{"compound": "RhCo", "space_group": "Pmmn, #59", "method": "PBEsol", "ρ [g/cm3]": 11.01, "Fermi-level density of states [per eV per atom]": 1.30}
{"compound": "IrBi2I3", "space_group": "C2/m, #12", "method": "HSE06", "computed minimum direct band gap [eV]": 0.47}
{"compound": "Li4Co3CrO8", "space_group": "P3m1", "method": "r²SCAN+U", "ρ [g/cm3]": 4.86, "E_hull (compound itself excluded from the hull) [meV per atom]": 30}
{"compound": "GaSr2SbO6", "space_group": "R-3, #148", "method": "r²SCAN", "V/N [Å3/atom]": 12.2}
{"compound": "Al2LiRbSe4", "space_group": "Ima2, #46", "method": "HSEsol", "magnetic moment per atom [μ_B/atom]": 0.00}
{"compound": "MnNbF6", "space_group": "P-1", "method": "r²SCAN+U+rVV10", "remark": "the magnetic order is undecided", "magnetic moment per atom [μ_B/atom]": 0.00}
{"compound": "NiMnLi2P2", "space_group": "P4/nmm, #129", "method": "r²SCAN", "V/N [Å3/atom]": 14.9}
{"compound": "GaMg4LiO6", "space_group": "C2/m, #12", "method": "HSE06", "formation energy per atom [eV/atom]": -2.55}
{"compound": "Cu2YBS4", "space_group": "Ama2, #40", "method": "PBE", "formation energy per atom [eV/atom]": -0.84}
{"compound": "Na2MnVF6", "space_group": "P21/c", "method": "PBE", "largest site-resolved magnetic moment [μB]": 4.14, "magnetization [T]": 0.18, "ferromagnetic stabilization energy relative to the lowest competing magnetic order [meV per magnetic atom]": -29}
{"compound": "RuCsO4", "space_group": "I41/a, #88", "method": "PBE", "ρ [g/cm3]": 3.66, "E_hull (compound itself excluded from the hull) [meV per atom]": -85, "cohesive energy [eV/atom]": 4.51, "Fermi-level density of states [per eV per atom]": 1.24}
{"compound": "Mn3FeSb4", "space_group": "P-3m1", "method": "PBE", "V/N [Å3/atom]": 19.2}
{"compound": "Ti4MoAl5", "space_group": "P4/mmm", "method": "r²SCAN", "magnetic moment per atom [μ_B/atom]": 0.00}
{"compound": "ScLiSi", "space_group": "F-43m, #216", "method": "PBE", "ρ [g/cm3]": 2.16, "cohesive energy [eV/atom]": 3.82}
{"compound": "CeNBr3", "space_group": "F222, #22", "method": "r²SCAN", "ρ [g/cm3]": 2.75, "E_hull (compound itself excluded from the hull) [meV per atom]": 42, "cohesive energy [eV/atom]": 4.28}
{"compound": "Gd2MgGe2H", "space_group": "P4/mbm", "method": "r²SCAN", "largest site-resolved magnetic moment [μB]": 7.07, "magnetization [T]": 0.00, "magnitude of the spin polarization at the Fermi level [%]": 0.0, "ferromagnetic stabilization energy relative to the lowest competing magnetic order [meV per magnetic atom]": -35.1}
{"compound": "TcMnBr6", "space_group": "Imm2, #44", "method": "r²SCAN+U+rVV10", "V/N [Å3/atom]": 28.9}
{"compound": "MoRh2O6", "space_group": "P42/mnm, #136", "method": "r²SCAN", "ρ [g/cm3]": 6.85, "E_hull (compound itself excluded from the hull) [meV per atom]": -13, "cohesive energy [eV/atom]": 5.16}
{"compound": "Fe2As2O7", "space_group": "P1", "method": "r²SCAN+U", "magnetic moment per atom [μ_B/atom]": 0.00}
{"compound": "MnLi3H6", "space_group": "R3, #146", "method": "r²SCAN", "largest site-resolved magnetic moment [μB]": 1.51, "magnetization [T]": 0.29, "ferromagnetic stabilization energy relative to the lowest competing magnetic order [meV per magnetic atom]": 4}
{"compound": "SnTlBr3", "space_group": "R3, #146", "method": "r²SCAN+rVV10", "formation energy per atom [eV/atom]": -0.81}
{"compound": "V2KO2F5", "space_group": "I4/mmm, #139", "method": "r²SCAN+rVV10", "magnetic moment per atom [μ_B/atom]": 0.00}
{"compound": "VCa2O4Cl", "space_group": "Pbcm, #57", "method": "G0W0@r²SCAN", "computed smallest vertical QP gap minus fundamental QP gap (G₀W₀ without e–h interaction) [eV]": 0.00}
{"compound": "YTlS2", "space_group": "P-3m1, #164", "method": "r²SCAN", "formation energy per atom [eV/atom]": -1.69}
{"compound": "AuBr", "space_group": "Cmcm, #63", "system": "gap: HSE06, wavelength: 589, thickness: 500", "method": "an independent-particle absorption spectrum (r²SCAN+D4, shifted to HSE06's gap)", "Abbe no.": 15.1}
{"compound": "SnInNi6", "space_group": "P-6m2, #187", "method": "r²SCAN", "ρ [g/cm3]": 9.67, "E_hull (compound itself excluded from the hull) [meV per atom]": 29, "cohesive energy [eV/atom]": 4.29, "Fermi-level density of states [per eV per atom]": 0.79}
{"compound": "PdSmSb2", "space_group": "P4/nmm, #129", "method": "r²SCAN", "V/N [Å3/atom]": 24.3}
{"compound": "RbNiF4", "space_group": "P-62m", "method": "r²SCAN+U", "magnetic moment per atom [μ_B/atom]": 0.00}
{"compound": "BaAg2GeS4", "space_group": "I-42m, #121", "method": "HSE06", "magnetic moment per atom [μ_B/atom]": 0.00}
{"compound": "Mn5Se6", "space_group": "R-3m, #166", "method": "r²SCAN", "formation energy per atom [eV/atom]": -0.81}
{"compound": "NH4BH4", "space_group": "F-43m, #216", "method": "PBE", "formation energy per atom [eV/atom]": -0.20}
{"compound": "Mn2FeSe4", "space_group": "Fd-3m", "method": "r²SCAN", "largest site-resolved magnetic moment [μB]": 3.98, "magnetization [T]": 0.31, "magnitude of the spin polarization at the Fermi level [%]": 95, "ferromagnetic stabilization energy relative to the lowest competing magnetic order [meV per magnetic atom]": -303}